First-principles data

Q: What does PBEsol give for Cr2MgSe4 in Fd-3m?
A: The V/N is 21.3 Å3/atom.

Measurements on ZnSe (F-43m) find a surface energy of 0.6 J/m² ((110) face, fracture energy, fracture experiments).
Q: What does PET-OMat-S (machine-learned potential) give for 4H-zinc selenide (10-10) (6.9 Å slab)?
A: The surface energy σ is 0.36 J/m².

Q: What does PBE+D3(BJ) give for a B substitutional on Si (B_{Si}) in α-quartz silica in P3221 (site fraction 1/9) (remark: doubtful: it includes the strain energy of another functional's geometry)?
A: The energy of substitution is 4.16 eV.

Task: estimate the PBE+D3(BJ) result for MoTaSe4 in C2/m.
Answer: average layer spacing d_avg 6.278 Å

Q: What does PBEsol give for a Pd substitutional on Ir (Pd_{Ir}) in Ir3ThB2 in P6/mmm (site fraction 1/18)?
A: The electronic density of states near the Fermi level (within about 0.4 eV) is 0.373 states/eV per atom.

Experiment gives undoped GeSe (Pnma) a band gap of 1.08 eV (indirect).
Task: estimate the HSE06@PBE result for a neutral Se vacancy in alpha-GeSe in Pnma (32-atom cell).
Answer: calculated largest energy gap near the Fermi level 0.925 eV and calculated gap between the highest occupied and lowest unoccupied levels 0.925 eV

Task: estimate the r²SCAN+D3(BJ) result for a sheet of MoPI in P63mc (thickness of 2 layers).
Answer: average distance from each atom to its closest neighbor 2.557 Å, vertical height h between the lowest and highest atoms 9.801 Å and average layer spacing d_avg 6.351 Å

Q: What does PBE give for Al2Ga3P5 (11-20) in R3m (3.9 Å slab)?
A: The electron affinity (EA) is 3.74 eV.

Task: estimate the AM05 result for In2SeS (100) in Pmn21 (8.1 Å slab).
Answer: IP 5.39 eV

Task: estimate the r2SCAN result for a (11-20) film of bismuth (Bi) (t ≈ 14 Å, outermost Bi atoms replaced with Sn).
Answer: electronic density of states near the Fermi level (within about 0.2 eV) 0.436 states/eV per atom

Q: What does rigid-ion Morse (force field) give for Zn3MgO4 in Cm?
A: The V/N is 11.7 Å3/atom.

Task: estimate the PBE result for NbLaBa2O6 (010) in C2/m (9.2 Å slab).
Answer: electron affinity (EA) 2.94 eV